compound, case, functional, remark, average cation Bader charge in cation layer 1 [e], average cation Bader charge in cation layer 2 [e], average cation Bader charge in cation layer 3 [e], average cation Bader charge in cation layer 4 [e], average cation Bader charge in cation layer 5 [e], average cation Bader charge in cation layer 6 [e]
ferroelectric o-phase (Pca21) Hf0.5Zr0.5O2 (001) layer between two grounded O-terminated RuO2 (100) contacts, "8 cation planes thick, ordered alloy, rutile RuO2 strained to fit the film, abrupt single-domain model, polarization counted from cubic fluorite, with 1 O removed for each outermost cation at its top interface, polarized toward the top interface, planes counted from the interface that the polarization points away from", r2SCAN+rVV10, not checked against measurements; an electrode reconstructed, 2.66, 2.67, 2.67, 2.67, 2.67, 2.67
"wurtzite Al0.67Sc0.33N (0001) film on a Mo(110) bottom contact and under a W(110) top contact, electrodes shorted", "8 cation planes thick, ordered alloy with zigzag chains of the rarer cation, bcc Mo and bcc W strained to fit the film, abrupt single-domain model, polarized away from the top interface, planes counted from the interface that the polarization points away from", r2SCAN+rVV10, not checked against measurements, 2.18, 2.22, 2.23, 2.23, 2.23, 2.22
ferroelectric orthorhombic (Pca2_1) Hf0.5Zr0.5O2(001) sandwiched between short-circuited Si-terminated CoSi2(001) electrodes, "8 cation planes thick, ordered alloy, fluorite-type CoSi2 strained to fit the film, abrupt single-domain model, polarization counted from cubic fluorite, with 1/2 O removed for each outermost cation at its top interface, polarized toward the top interface, planes counted from the interface that the polarization points away from", r2SCAN+rVV10, not checked against measurements; the electrode is strained by up to 5.1%, 2.58, 2.67, 2.67, 2.67, 2.67, 2.67
ferroelectric o-phase (Pca21) Hf0.5Zr0.5O2 (001) layer between two grounded N-terminated TiN (111) contacts, "8 cation planes thick, ordered alloy, rock-salt TiN strained to fit the film, abrupt single-domain model, polarization counted from cubic fluorite, with 1/2 O added and 1/2 H added for each outermost cation at its top interface, polarized away from the top interface, planes counted from the interface that the polarization points away from", r2SCAN+rVV10, not checked against measurements; an electrode reconstructed, 2.66, 2.66, 2.67, 2.67, 2.67, 2.67